Simulation summary

formula, space group, method, incompressibility [GPa]
LaLuO3, P3m1, DFT (r2SCAN), 136